{"formula": "CMg2OSr", "sg": "P3m1", "case": "(11-20) facet, slab thickness = 7.5 Å", "xc": "MACE-MPA-0+D3(BJ) (machine-learned potential)", "surface energy γ [J m⁻²]": 1.11}
{"formula": "AlGa2N3", "sg": "P3m1", "case": "(11-20) facet, slab thickness = 6.3 Å", "xc": "DFT-LDA", "remark": "doubtful: it includes the strain energy of another functional's geometry", "surface energy γ [J m⁻²]": 2.35}
{"formula": "β-NOTa", "sg": "P21/c", "case": "(001) facet, slab thickness = 10.3 Å", "xc": "MACE-MPA-0 (machine-learned potential)", "surface energy γ [J m⁻²]": 1.40}
{"formula": "ordered CdS0.2Se0.8", "sg": "R3m", "case": "(11-20) facet, slab thickness = 4.3 Å", "xc": "DFT (PBE)", "surface energy γ [J m⁻²]": 0.22}
{"formula": "BeCdP4Sn2", "sg": "I-4", "case": "(100) facet, slab thickness = 11.3 Å", "xc": "PET-OMAD-S (machine-learned potential)", "surface energy γ [J m⁻²]": 0.80}
{"formula": "InN", "sg": "F-43m", "case": "(110) surface, 7.1 Å film", "xc": "DFT (PBE)", "surface energy γ [J m⁻²]": 1.25}
{"formula": "IrSi2", "sg": "Fm-3m", "case": "(111) surface, 9.8 Å film", "xc": "r2SCAN meta-GGA", "surface energy γ [J m⁻²]": 1.18}
{"formula": "CdPbSe2", "sg": "Pmn21", "case": "(100) facet, slab thickness = 6.1 Å", "xc": "DFT (PBE)", "remark": "doubtful: it includes the strain energy of another functional's geometry", "surface energy γ [J m⁻²]": 0.47}
{"formula": "NiTi2", "sg": "Fm-3m", "case": "(111) facet, slab thickness = 6.7 Å", "xc": "PET-OMat-S (machine-learned potential)", "surface energy γ [J m⁻²]": 1.26}
{"formula": "wurtzite SZn", "case": "(10-10) facet, slab thickness = 13.3 Å", "xc": "Stillinger-Weber (force field)", "surface energy γ [J m⁻²]": 1.03}
{"formula": "Al2Cu3", "sg": "C2/m", "case": "(001) facet, slab thickness = 4.2 Å", "xc": "EAM (force field)", "surface energy γ [J m⁻²]": 1.54}
{"formula": "MoP", "sg": "P63/mmc", "case": "(10-10) facet, slab thickness = 8.3 Å", "xc": "DFT-LDA", "surface energy γ [J m⁻²]": 1.90}